| Crystal | System | Method | Remark | Result |
|---|---|---|---|---|
| low-density non-crystalline InGaZnO$_{4}$ (mass density 5.24 g/cm³) | O atom (bonded to 3 Ga; 3.21 Å from the defect) at interstitial H (charge +1; as a hydroxyl; nearest metals Ga at 2.3 Å, Zn at 2.5 Å, In at 2.6 Å, Ga at 2.8 Å and Zn at 3.4 Å) | DFT-r2SCAN | such values missed their lab check; a learned potential made the glass; includes a lasting rearrangement of the glass | C_Q(¹⁷O) 4.81 MHz; quadrupole asymmetry parameter η 0.65 |
| amorphous 10:1:1 indium-gallium-zinc oxide | O atom (bonded to 3 In and 1 Zn; 3.42 Å from the defect) at an O vacancy (charge 0; the missing O was bonded to 3 In; nearest metals In at 1.5 Å, In at 1.9 Å, In at 2.6 Å, In at 3.0 Å and In at 3.5 Å) | HSE06 on r2SCAN geometries | such values missed their lab check; a learned potential made the glass | C_Q(¹⁷O) 2.32 MHz |
| amorphous 1:2:1 indium-gallium-zinc oxide | O atom (bonded to 1 In and 2 Ga; 2.64 Å from the defect) at interstitial H (charge +1; as a hydroxyl; nearest metals Ga at 2.4 Å, Ga at 2.4 Å, Zn at 2.4 Å, Ga at 2.7 Å and Zn at 2.8 Å) | HSE06 on r2SCAN geometries | such values missed their lab check; a learned potential made the glass; the sign means little, as η is near 1 | C_Q(¹⁷O) 5.41 MHz |
| amorphous 1:3:2 indium-gallium-zinc oxide | O atom (bonded to 3 Ga; 3.29 Å from the defect) at interstitial H (charge -1; as a hydroxyl; nearest metals Ga at 2.5 Å, Zn at 2.5 Å, Ga at 2.6 Å, In at 3.0 Å and Zn at 3.4 Å) | DFT-r2SCAN | such values missed their lab check; a learned potential made the glass; metals trap two of the electrons, and in HSE06 such forms are almost never as stable as charge +1 | C_Q(¹⁷O) 5.84 MHz; quadrupole asymmetry parameter η 0.16 |
| amorphous 3:2:1 indium-gallium-zinc oxide | O atom (bonded to 2 In and 1 Ga; 3.82 Å from the defect) at an O vacancy (charge +2; the missing O was bonded to 2 In, 1 Ga and 1 Zn; nearest metals Zn at 2.5 Å, In at 2.8 Å, Ga at 2.8 Å, In at 3.3 Å and In at 3.5 Å) | DFT-r2SCAN | such values missed their lab check; a learned potential made the glass; includes a lasting rearrangement of the glass | C_Q(¹⁷O) 4.98 MHz; quadrupole asymmetry parameter η 0.17 |
| In$_{2}$O$_{3}$ (amorphous) | O atom (bonded to 4 In at 2.10 to 2.31 Å), melt-quench model no. 4, without defects | LAK on r2SCAN geometries | such values missed their lab check; a learned potential made the glass | C_Q(¹⁷O) -1.01 MHz |
| amorphous 1:1:4 indium-gallium-zinc oxide | O atom (bonded to 1 In and 3 Zn; 3.02 Å from the defect) at an O vacancy holding one H (charge +1; as H on metal; the missing O was bonded to 4 Zn; nearest metals Zn at 2.1 Å, Zn at 2.3 Å, Zn at 2.4 Å, Zn at 2.6 Å and Zn at 3.3 Å) | DFT-r2SCAN | such values missed their lab check; a learned potential made the glass; includes a lasting rearrangement of the glass | C_Q(¹⁷O) 2.28 MHz; quadrupole asymmetry parameter η 0.63 |
| amorphous indium zinc oxide with an atomic In:Zn ratio of 1:2 | O atom (bonded to 2 In and 2 Zn at 1.95 to 2.60 Å), melt-quench model no. 1, without defects | LAK on r2SCAN geometries | such values missed their lab check; a learned potential made the glass | C_Q(¹⁷O) -1.56 MHz |
| amorphous 2:1:1 indium-gallium-zinc oxide | O atom (bonded to 4 In; 3.73 Å from the defect) at an O vacancy (charge 0; the missing O was bonded to 3 In and 1 Ga; nearest metals In at 1.8 Å, Ga at 1.9 Å, In at 2.6 Å, In at 3.4 Å and In at 3.6 Å) | DFT-r2SCAN | such values missed their lab check; a learned potential made the glass | C_Q(¹⁷O) 1.45 MHz; quadrupole asymmetry parameter η 0.12 |
| amorphous 1:1:2 indium-gallium-zinc oxide | O atom (bonded to 1 In and 3 Zn; 2.91 Å from the defect) at an O vacancy holding one H (charge +1; as H on metal; the missing O was bonded to 2 In and 2 Zn; nearest metals In at 1.9 Å, Zn at 2.5 Å, In at 2.6 Å, Zn at 3.0 Å and Zn at 3.4 Å) | LAK on r2SCAN geometries | such values missed their lab check; a learned potential made the glass | C_Q(¹⁷O) -3.81 MHz |
| amorphous 3:1:2 indium-gallium-zinc oxide | O atom (bonded to 4 In; 3.14 Å from the defect) at an O vacancy holding one H (charge +1; as H on metal; the missing O was bonded to 3 In and 1 Zn; nearest metals Zn at 2.0 Å, In at 2.2 Å, In at 2.5 Å, In at 2.5 Å and In at 3.6 Å) | DFT-r2SCAN | such values missed their lab check; a learned potential made the glass | C_Q(¹⁷O) 2.55 MHz; quadrupole asymmetry parameter η 0.56 |
| amorphous In-Ga-Zn oxide (In:Ga:Zn = 5:1:3) | O atom (bonded to 3 In and 1 Zn; 3.60 Å from the defect) at interstitial H (charge -1; as a hydroxyl; nearest metals Zn at 2.6 Å, In at 2.6 Å, Zn at 3.0 Å, In at 3.0 Å and In at 3.2 Å) | DFT-r2SCAN | such values missed their lab check; a learned potential made the glass; it may ionize in a larger cell; metals trap two of the electrons, and in HSE06 such forms are almost never as stable as charge +1; includes a lasting rearrangement of the glass | C_Q(¹⁷O) 2.50 MHz; quadrupole asymmetry parameter η 0.59 |